KF (Fm-3m), (001) surface, 13.5 Å film by PBE0@PBE -> electron affinity 0.40 eV
LiInO2 (I41/amd), (110) surface, 4.6 Å film by rVV10 -> electron affinity 4.22 eV
GaInNAs (11-20) surface (R3m), 3.7 Å film by PBE+D3(BJ) -> electron affinity 3.95 eV
AlIn2As3 (100) surface (I-4m2), 4.3 Å film by DFT-LDA -> electron affinity 3.95 eV
BN (P-6m2), freestanding sheet, 2 layers by r2SCAN+rVV10 (remark: doubtful) -> electron affinity 1.02 eV; vs experiment: BN (cubic, F-43m): electron affinity = -0.3 eV
HfSn2S5Se (Cm), sheet, 2 layers by PBE+D3(BJ) -> electron affinity 5.57 eV
GaTe, sheet by PBE+D4 -> electron affinity 3.87 eV
MoWSe4 (Pmmn), freestanding sheet, 3 layers by HSE06@PBE -> electron affinity 3.58 eV
GaAlP2 (11-20) surface (P3m1), 7.8 Å film by DFT-LDA -> electron affinity 4.19 eV
wurtzite ZnSe (10-10) surface (P63mc), 7.0 Å film by DFT-LDA -> electron affinity 3.99 eV; vs experiment: ZnSe (F-43m): electron affinity = 4.09 eV (approximate value)
SnPbS2 (Amm2), freestanding sheet, 2 layers by DFT-LDA (remark: doubtful) -> electron affinity 3.01 eV
Mo2SSe3 (Pmn21), freestanding sheet, 2 layers by GGA-PBEsol (remark: doubtful) -> electron affinity 4.38 eV
LuNaS2 (11-20) surface (R-3m), 7.6 Å film by HSE -> electron affinity 2.17 eV
BiSbSe2Te, freestanding sheet by GGA-PBE -> electron affinity 4.66 eV
Al6As5P (010) surface (Cm), 6.0 Å film by r²SCAN -> electron affinity 4.98 eV
Sn2S3Se (C2/m), sheet, 2 layers by r²SCAN -> electron affinity 5.12 eV
SnSi3 (100) surface (Pmma), 4.0 Å film, hydrogen-capped by RPBE -> electron affinity 3.05 eV
WCu2S2Se2 (P2), freestanding sheet, 1 layer by DFT-LDA -> electron affinity 4.01 eV
tiemannite (HgSe), (110) slab, 10.9 Å film by PBEsol+D3 -> electron affinity 4.81 eV
GeSb2STe3 (R3m), freestanding sheet, 1 layer by r2SCAN+rVV10 (remark: doubtful) -> electron affinity 3.99 eV
WMo2S6, sheet by r2SCAN+D3(BJ) -> electron affinity 4.36 eV
rhombohedral CrBr3, freestanding sheet, 2 layers by GGA-PBEsol -> electron affinity 4.77 eV
MgCaC2N4 (010) surface (C2/m), 8.6 Å film by GGA-PBEsol -> electron affinity 1.60 eV
zinc-blende GaAs (F-43m), (110) surface, 16.3 Å film by HSE06@PBE -> electron affinity 3.90 eV; vs experiment: electron affinity = 4.07 eV (single crystal, (110) face, photoelectric threshold minus gap)